Computed values

When the reaction Ir(cyclo[CCH2CH2CHCHCH2CH2CH])(MeCp)* → Ir(MeCp)* + cyclo[CCH2CH2CHCHCH2CH2CH]* on Ir(111) precovered with 5.0 O per nm² (A = 1.61 nm²) is calculated with r2SCAN+rVV10//rev-vdW-DF2 (remark: the same calculation in rev-vdW-DF2 missed its lab check on clean surfaces' barriers; an adsorbate's ring lies on the surface, and has nearly left its metal; only an estimate, as no saddle converged), the barrier height from the adsorbed reactant to the transition state is 2.10 eV.
We ran rev-vdW-DF2 on the elementary step NH₂* + * → NH* + H* on Rh(100) (remark: this method missed its lab check) and found that its barrier height from the adsorbed reactant to the transition state is 1.12 eV.
When the reaction HCOOH* → CHOH* + O* on Mo(321) precovered with 2.7 CH2CHCH2 per nm² (1.11 nm² cell) is calculated with optB88-vdW//rev-vdW-DF2 (remark: the same calculation in rev-vdW-DF2 missed its lab check on clean surfaces' barriers), the barrier height from the adsorbed reactant to the transition state is 0.16 eV, the activation barrier for the back reaction starting from separately adsorbed products is 1.19 eV and the change in apparent activation energy relative to the clean surface, both measured from the gas phase is -0.14 eV.
We ran r2SCAN+rVV10//rev-vdW-DF2 on the reaction Al(N(CH3)2)3* → Al(N(CH3)2)2* + N(CH3)2* on Al/Ni-terminated NiAl(110) precovered with 8.5 CO per nm² (1.64 nm² cell) (remark: the same calculation in rev-vdW-DF2 missed its lab check on clean surfaces' barriers; the surface itself rearranges) and found that its barrier height from the adsorbed reactant to the transition state is 1.04 eV.
When the reaction Ru(C6H6)(tmm)* → Ru(CH2C(CH)CH2)(C6H6)* + H* on Ru(0001) precovered with 10.1 O per nm² (1.59 nm² cell, tmm: trimethylenemethane) is calculated with r2SCAN+rVV10//rev-vdW-DF2 (remark: the same calculation in rev-vdW-DF2 missed its lab check on clean surfaces' barriers), the barrier height from the adsorbed reactant to the transition state is 1.14 eV and the change in apparent activation energy relative to the clean surface, both measured from the gas phase is 1.19 eV.
We ran r2SCAN+rVV10//rev-vdW-DF2 on CH₂CC* → CHCC* + H*, Al/Cu-terminated θ-CuAl₂(101) (remark: the same calculation in rev-vdW-DF2 missed its lab check; the surface itself rearranges; the barrier may be far too high, as the path may not begin at the reactant's lowest pose) and found that its barrier height from the adsorbed reactant to the transition state is 1.39 eV.